First-principles data

LAK on r2SCAN geometries run on a-InGaZnO₄ (cooling rate 270 K/ps), O atom (neighbours Ga at 1.85 Å (which has 4 O), Zn at 2.00 Å (4 O), Zn at 2.08 Å (5 O), Zn at 2.28 Å (5 O); H at 2.00 Å; 2.0 Å from the defect) at interstitial H (charge 0; as H on metal; nearest metals Zn at 1.8 Å, Ga at 2.3 Å, Zn at 2.4 Å, Ga at 2.5 Å and Ga at 3.3 Å) (remark: a learned potential made the glass; the structure isn't a minimum in HSE06; this form is never the stable one in HSE06) finished: N_s↑ − N_s↓ in the atom's PAW sphere = 0.009 electrons, α minus β p-electron population in the atom's PAW sphere = 0.126 electrons